Calculated properties

[SevenNet-0 (machine-learned potential)] HfTiC (R3m, rhombohedral): volume = 15.2 Å³ per atom
[DFT-PBEsol] manganese arsenide (Pnma, orthorhombic): density of states within about 0.2 eV of the Fermi level = 0.548 states/eV per atom, spin polarisation near the Fermi level = -43.56 %, largest spin moment on one atom = 1.705 μB [experimental value: MnAs (NiAs type, P63/mmc): ordered moment = 3.4 μB (for Mn)]